| compound | system | method | remark | result |
|---|---|---|---|---|
| AlN | Zr replacing Al next to the H interstitial, net charge 0 e | DFT (r2SCAN) | - | net atomic charge from Bader analysis for one N atom 3.4 Å from the center of the defect -2.39 e; net atomic charge from Bader analysis for one Al atom 3.5 Å from the center of the defect 2.40 e; q_Bader(N) averaged over 2 atoms 4.1 Å from the defect center -2.39 e; net atomic charge from Bader analysis for one Al atom 4.5 Å from the center of the defect 2.40 e; net atomic charge from Bader analysis for one Al atom 4.7 Å from the center of the defect 2.40 e; net atomic charge from Bader analysis for one Al atom 5.3 Å from the center of the defect 2.40 e |
| clean monoclinic HfO2(-111) surface | N atom (in C8H24N4Ta; bonded to 2 C and Ta, and to Hf of the surface; one of 2 alike) of the adsorbed product of the step Ta(NMe2)5 → Ta(NMe2)4* + NMe2*, areal coverage of 0.76 per square nanometer | r2SCAN on r2SCAN+rVV10 geometries | the product may have lower forms | ground-state Bader charge of N -1.31 e; Bader atomic charge q(N) in the core-hole final state, hole charge counted -1.22 e; increase in the adsorbate's Bader electron population with the core hole (an overestimate of the charge transfer) 0.21; CLS_max − CLS_min for N 1s over like atoms (initial state) 0.18 eV |
| pristine TiN (100) facet | N atom (in C2H6N; bonded to 2 C, and to Ti of the surface) of the adsorbed product of the step Zr(NMe2)4 → Zr(NMe2)3* + NMe2*, areal coverage of 0.86 per square nanometer | r2SCAN on r2SCAN+rVV10 geometries | the program warned about the relaxation's electronic state; the product may have lower forms | ground-state Bader charge of N -1.24 e |
| GaN | Al replacing Ga next to In replacing Ga, net charge 0 e | DFT (r2SCAN) | - | net atomic charge from Bader analysis for one N atom 1.2 Å from the center of the defect -1.79 e; q_Bader(N) averaged over 2 atoms 2.5 Å from the defect center -1.81 e; q_Bader(N) averaged over 2 atoms 2.7 Å from the defect center -1.60 e; net atomic charge from Bader analysis for one N atom 3.3 Å from the center of the defect -1.81 e; q_Bader(Ga) averaged over 2 atoms 3.5 Å from the defect center 1.61 e; net atomic charge from Bader analysis for one N atom 3.5 Å from the center of the defect -1.60 e |